Q: What does r2SCAN (on a learned potential's structures, which DFT didn't relax again where its forces were small, with any size correction from that potential's own relaxations) give for pyrochlore Sn₂La₂O₇ (ion: Cu, by: interstitial, directions: 1)?
A: The migration barrier for interstitial Cu along the easiest path is 1.63 eV.

Task: estimate the r2SCAN (on a learned potential's structures, which DFT didn't relax again where its forces were small, with any size correction from that potential's own relaxations) result for VGdO₄ (I4₁/amd).
Answer: migration barrier for interstitial Cu along the easiest path 0.068 eV